r2SCAN+D3(BJ) gives CdI2-type hafnium diselenide (uniaxial strain ε = -1% along [0001]) a total energy per atom referenced to zero strain of 0.362 meV/atom and a uniaxial stress (tension positive) of -0.394 GPa.

SevenNet-l3i5 (machine-learned potential) predicts that Ca4N2ClI (R-3m, No. 166) ((11-20) in-plane biaxial strain of +2.4%, no out-of-plane cell relaxation) has a total energy per atom referenced to zero strain of 9.214 meV/atom and a ⟨σ_∥⟩ (tension positive) of 2.715 GPa.

DFT (PBEsol) gives AgHg2BSe4 (I-4, No. 82) (under biaxial strain of +1.6% in the (001) plane) a total energy per atom referenced to zero strain of 2.038 meV/atom and a ⟨σ_∥⟩ (tension positive) of 0.852 GPa.

MACE-MPA-0 (machine-learned potential) gives LiTlS (P3m1, No. 156) ([0001], [1-100] shear strain component = +3.38%) a total energy per atom referenced to zero strain of 0.360 meV/atom and a tangential stress of 0.148 GPa.

MACE-MPA-0 (machine-learned potential) predicts that Ba2AgCu (R3m) (-3% biaxial strain in the (11-20) plane, other dimensions held) has a total energy per atom referenced to zero strain of 7.631 meV/atom and a ⟨σ_∥⟩ (tension positive) of -1.099 GPa.

r2SCAN meta-GGA gives zircon-type hafnium silicate (under biaxial strain of +3% in the (001) plane) a total energy per atom referenced to zero strain of 22.89 meV/atom and a ⟨σ_∥⟩ (tension positive) of 10.56 GPa.

r2SCAN meta-GGA predicts that ordered In0.25Al0.75N (R3m, No. 160) (under biaxial strain of +1.2% in the (0001) plane) has a total energy per atom referenced to zero strain of 4.131 meV/atom and a ⟨σ_∥⟩ (tension positive) of 4.856 GPa.

GFN1-xTB (tight binding) gives PbTe (lead telluride) (P63/mmc, No. 194) (uniaxial strain ε = +0.8% along [11-20]) a total energy per atom referenced to zero strain of 0.221 meV/atom and a uniaxial stress (tension positive) of 0.350 GPa.

r2SCAN meta-GGA gives CdHg2ZnS4 (Cm, No. 8) (uniaxial strain ε = -0.5% along [100]) a total energy per atom referenced to zero strain of 0.133 meV/atom and a uniaxial stress (tension positive) of -0.353 GPa.

PET-OMAD-S (machine-learned potential) predicts that rutile GeO2 (P42/mnm) (-2.25% biaxial strain in the (110) plane) has a total energy per atom referenced to zero strain of 20.20 meV/atom and a ⟨σ_∥⟩ (tension positive) of -15.95 GPa.

r2SCAN meta-GGA predicts that ordered Mg0.5Zn0.5Se (R-3m, No. 166) (under biaxial strain of -1% in the (0001) plane) has a total energy per atom referenced to zero strain of 2.006 meV/atom and a ⟨σ_∥⟩ (tension positive) of -1.605 GPa.

r2SCAN meta-GGA predicts that Li2Mg2TlGaO6 (C2) (+0.75% biaxial strain in the (001) plane) has a total energy per atom referenced to zero strain of 1.028 meV/atom and a ⟨σ_∥⟩ (tension positive) of 2.195 GPa.

SCAN+rVV10 gives Al2BAs3 (I-4m2, No. 119) (under biaxial strain of -1.5% in the (001) plane) a total energy per atom referenced to zero strain of 4.556 meV/atom and a ⟨σ_∥⟩ (tension positive) of -2.492 GPa.

r2SCAN+D3(BJ) predicts that InGaSTe (P-3m1, No. 164) (under biaxial strain of -1% in the (0001) plane) has a total energy per atom referenced to zero strain of 1.551 meV/atom and a ⟨σ_∥⟩ (tension positive) of -0.902 GPa.

SevenNet-0 (machine-learned potential) gives YbNi4Cd (F-43m, No. 216) (under biaxial strain of -1% in the (111) plane) a total energy per atom referenced to zero strain of 1.865 meV/atom and a ⟨σ_∥⟩ (tension positive) of -2.215 GPa.

MACE-MPA-0+D3(BJ) (machine-learned potential) gives Al2Ga2SbAs3 (Pmm2, No. 25) ((001) in-plane biaxial strain of +1.5%, no out-of-plane cell relaxation) a total energy per atom referenced to zero strain of 4.959 meV/atom and a ⟨σ_∥⟩ (tension positive) of 2.098 GPa.

DFT (PBEsol) gives Y2BiO2 (I4/mmm) (+4.5% uniaxial strain along [100]) (remark: doubtful) a total energy per atom referenced to zero strain of 9.862 meV/atom.

r2SCAN meta-GGA gives Ca3MgO4 (Cmmm) (+0.8% uniaxial strain along [001]) a total energy per atom referenced to zero strain of 0.493 meV/atom and a uniaxial stress (tension positive) of 1.548 GPa.

DFT (PBEsol) gives YScIn2N4 (R3m) (-1% uniaxial strain along [0001]) a total energy per atom referenced to zero strain of 1.214 meV/atom and a uniaxial stress (tension positive) of -3.004 GPa.

r2SCAN meta-GGA gives Mg2Cd3SSe4 (R3m, No. 160) (under biaxial strain of +0.75% in the (0001) plane) a total energy per atom referenced to zero strain of 0.854 meV/atom and a ⟨σ_∥⟩ (tension positive) of 0.668 GPa.

DFT (PBEsol) gives ZnO (zinc oxide) (under biaxial strain of -1.2% in the (10-10) plane) a total energy per atom referenced to zero strain of 1.930 meV/atom and a ⟨σ_∥⟩ (tension positive) of -2.171 GPa.

DFT (PBEsol) gives ordered In0.5Al0.5P (R3m, No. 160) ((11-20) in-plane biaxial strain of +3%, no out-of-plane cell relaxation) a total energy per atom referenced to zero strain of 21.89 meV/atom and a ⟨σ_∥⟩ (tension positive) of 4.808 GPa.

PET-OMAD-S (machine-learned potential) predicts that Ga3AlPAs3 (R3m, No. 160) (under biaxial strain of +2.4% in the (11-20) plane) has a total energy per atom referenced to zero strain of 11.01 meV/atom and a ⟨σ_∥⟩ (tension positive) of 3.259 GPa.

DFT-LDA predicts that InSiS3 (P-31m, No. 162) (under biaxial strain of +1% in the (0001) plane) has a total energy per atom referenced to zero strain of 2.028 meV/atom and a ⟨σ_∥⟩ (tension positive) of 1.542 GPa.